Q: What does DFT-HSE06 give for Ag2CdSiSe4 in I-42m?
A: The computed direct gap E_g,dir is 1.469 eV and the harmonic mean of the directional hole effective masses is 0.739 m_0.

Task: estimate the evGW0@r2SCAN result for CdCaC2O6 in R-3, No. 148.
Answer: computed direct gap E_g,dir 7.525 eV